a shorted capacitor of polar (Pca21) Hf0.5Zr0.5O2 (001) between Mo(110) electrodes, 8 cation planes thick, ordered alloy, bcc Mo strained to fit the film, abrupt single-domain model, polarization counted from cubic fluorite, with Nb in place of all the outermost cations and 1/2 O added for each outermost cation at its top interface
functional: TASK on r²SCAN+rVV10 geometries
remark: not checked against measurements; such voltages were far off in lab checks, mostly with the wrong sign
built-in bias V_bi (TE minus BE electron barrier, D = 0): 0.38 V